r2SCAN gives Hf3Sc3Au8 (Amm2) a density of states within about 0.4 eV of the Fermi level of 0.662 states/eV per atom and an energy of mixing from Sc3Au4 and Hf3Au4 in the I4/mmm structure of 18.91 meV/atom.